crystal	space group	case	theory	remark	electron work function [eV]
STeTi	R-3m	two-dimensional crystal, 1 layer	optB88-vdW	doubtful	4.80